DFT results

Within PBEsol, at the ground state's structure, YSF (space group P6₃mc, no. 186) is found to have an estimated depth of Ce³⁺'s 5d level below the conduction band of 0.35 eV.

Within PBEsol, at the ground state's structure, rhombohedral YOCl is found to have an estimated depth of Ce³⁺'s 5d level below the conduction band of 0.59 eV.

Within PBEsol, at the ground state's structure, CaYSi₄N₇ (space group P6₃, no. 173) is found to have an estimated depth of Ce³⁺'s 5d level below the conduction band of 0.35 eV.